DFT results

Compound, Functional, Remark, "log10 k_fwd (s⁻¹ per site, unit coverages) at 200 °C", "log10 k_fwd (s⁻¹ per site, unit coverages) at 300 °C", "log10 k_fwd (s⁻¹ per site, unit coverages) at 400 °C", "log10(k_rev/s⁻¹) at 300 °C, per site at unit coverages"
surface reaction CHCHC(C)O* + O* ⟶ CCHC(C)O* + OH* on the Ru(10-15) slab, harmonic transition-state theory on RPBE//rev-vdW-DF2, -, 0.1, 2.4, 4.0, 1.5
reaction Mo(PhMe)* + O* → Mo(cyclo[C(CH2)CHCHCHCHCH])* + OH* on Mo(110), harmonic transition-state theory on rev-vdW-DF2, "this method missed its lab check on barriers; the barrier may be far too high, as the path may not begin at the reactant's lowest pose", -7.7, -4.2, -1.7, -0.7